Calculated properties

According to GGA-PBEsol, Al2GaPAs2 in P3m1 (+2.4% biaxial strain in (0001), no Poisson relaxation) has an elastic strain energy of 13.80 meV per atom and a mean in-plane normal stress in the tension-positive convention of 4.092 GPa.
At the MACE-MPA-0+D3(BJ) (machine-learned potential) level, BiSBr in P21/m (under biaxial strain of -1.6% in the (100) plane) shows an elastic strain energy of 2.408 meV per atom and a mean in-plane normal stress in the tension-positive convention of -0.808 GPa.
At the MACE-MPA-0 (machine-learned potential) level, Mg2Hg2Se3Te in R3m (+2% biaxial strain in the (11-20) plane, other dimensions held) shows an elastic strain energy of 6.526 meV per atom and a mean in-plane normal stress in the tension-positive convention of 1.627 GPa.
According to r²SCAN, Al3BN2P2 in P-4m2 (+0.8% biaxial strain in the (001) plane) has an elastic strain energy of 1.228 meV per atom and a mean in-plane normal stress in the tension-positive convention of 1.892 GPa.
At the r²SCAN level, ordered Ge0.125Si0.875 in Pmm2 (uniaxial strain ∥ [001]: +1%) shows an elastic strain energy of 0.819 meV per atom and an axial stress under uniaxial loading (tensile positive) of 1.325 GPa.
According to rigid-ion Morse (force field), rock-salt CaO in Fm-3m (uniaxial strain ∥ [110]: -0.8%) has an elastic strain energy of 0.383 meV per atom and an axial stress under uniaxial loading (tensile positive) of -1.125 GPa.
At the LDA level, BiO2 in C2/c (uniaxial strain ∥ [100]: -2.4%) shows an elastic strain energy of 3.926 meV per atom and an axial stress under uniaxial loading (tensile positive) of -3.826 GPa.
At the PET-OMAD-S (machine-learned potential) level, In4ZnN4S in R3m (under biaxial strain of +2% in the (0001) plane) shows an elastic strain energy of 9.143 meV per atom and a mean in-plane normal stress in the tension-positive convention of 4.402 GPa.
At the GGA-PBEsol level, SnCdK2S4 in C2 (uniaxial strain ∥ [010]: -0.8%) shows an elastic strain energy of 0.044 meV per atom and an axial stress under uniaxial loading (tensile positive) of -0.063 GPa.
At the MACE-MPA-0 (machine-learned potential) level, BiLi4K2Sb in Pmm2 (uniaxial [001] strain of -2.25%, laterally clamped) shows an elastic strain energy of 0.993 meV per atom and an axial stress under uniaxial loading (tensile positive) of -0.505 GPa.
According to r²SCAN, ordered ZnS0.25Se0.75 in P3m1 (under biaxial strain of -1% in the (0001) plane) has an elastic strain energy of 1.936 meV per atom and a mean in-plane normal stress in the tension-positive convention of -1.435 GPa.
According to r2SCAN+rVV10, AlBN2 in Pm (+1.5% biaxial strain in the (100) plane) has an elastic strain energy of 3.706 meV per atom and a mean in-plane normal stress in the tension-positive convention of 4.385 GPa.
At the LDA level, Au4Ti in I4/m (under biaxial strain of +2.4% in the (110) plane) shows an elastic strain energy of 12.21 meV per atom and a mean in-plane normal stress in the tension-positive convention of 4.902 GPa.
At the SCAN+rVV10 level, RhBaO6I in P312 (+4.5% [11-20]/[0001] shear strain) shows an elastic strain energy of 3.515 meV per atom and a shear stress τ of 1.601 GPa.
According to SevenNet-l3i5 (machine-learned potential), Pd2ZrO6 in P-31m (uniaxial strain ∥ [1-100]: +0.5%) has an elastic strain energy of 0.169 meV per atom and an axial stress under uniaxial loading (tensile positive) of 0.922 GPa.
According to SCC-DFTB (tight binding), cubic diamond (C) (uniaxial strain ∥ [111]: -1.2%) has an elastic strain energy of 3.573 meV per atom and an axial stress under uniaxial loading (tensile positive) of -17.18 GPa.
At the PET-OMat-S (machine-learned potential) level, C49-TiSi2 (uniaxial [001] strain of +4.5%, laterally clamped) shows an elastic strain energy of 22.63 meV per atom and an axial stress under uniaxial loading (tensile positive) of 10.76 GPa.
According to Tersoff (force field), zinc-blende Si0.5Ge0.5 (uniaxial strain ∥ [110]: +0.75%) has an elastic strain energy of 0.544 meV per atom and an axial stress under uniaxial loading (tensile positive) of 1.094 GPa.
According to GFN1-xTB (tight binding), B2NP in P-4m2 (uniaxial strain ∥ [001]: +1%) has an elastic strain energy of 1.084 meV per atom and an axial stress under uniaxial loading (tensile positive) of 3.925 GPa.
At the GGA-PBEsol level, Ca2SrBaSb2O in I4mm (-3.6% biaxial strain in (001), no Poisson relaxation) shows an elastic strain energy of 31.30 meV per atom and a mean in-plane normal stress in the tension-positive convention of -5.388 GPa.
At the r2SCAN+rVV10 level, AlGaSeS in P3m1 (under biaxial strain of -2% in the (0001) plane) shows an elastic strain energy of 8.230 meV per atom and a mean in-plane normal stress in the tension-positive convention of -2.893 GPa.
At the GGA-PBEsol level, GeSiO4 in Cmmm (+2% biaxial strain in the (001) plane, other dimensions held) shows an elastic strain energy of 10.15 meV per atom and a mean in-plane normal stress in the tension-positive convention of 9.403 GPa.
According to rev-vdW-DF2, cubic antiperovskite SnCa3O (under biaxial strain of +1.5% in the (111) plane) has an elastic strain energy of 4.320 meV per atom and a mean in-plane normal stress in the tension-positive convention of 1.995 GPa.
According to r²SCAN, GaHg2CuTe3S in Cm (+3.6% biaxial strain in (001), no Poisson relaxation) has an elastic strain energy of 22.03 meV per atom and a mean in-plane normal stress in the tension-positive convention of 3.097 GPa.